First-principles data

CrV$_2$S$_6$ (P2/c, No. 13); r2SCAN+rVV10; elastic constant (C44): 40.4 GPa; elastic constant (C55): 31.9 GPa; elastic constant (C66): 21.1 GPa; elastic constant (C15): 7.6 GPa; elastic constant (C25): 2.0 GPa; elastic constant (C35): 29.8 GPa
KTaH$_2$Cl$_8$ (P$\bar{1}$, No. 2); r2SCAN+rVV10 shifted to the HSE06 gap; refractive index at long wavelengths: 1.81; electronic permittivity: 3.27; refractive index at 589 nm: 1.87; birefringence at long wavelengths: 0.058; birefringence at 589 nm: 0.061; Abbe number: 18
Cu$_3$NbSe$_2$S$_2$ (Cmm2, No. 35); HSE06; calculated least direct gap: 2.84 eV; calculated band gap with spin-orbit coupling: 2.30 eV
ScAu$_8$Ga$_2$ (P$\bar{1}$, No. 2); r²SCAN; electrons per atom (filled shells, Ga 4p): 2.4; band centre from the Fermi level (filled shells, Ga 4p): -4.53 eV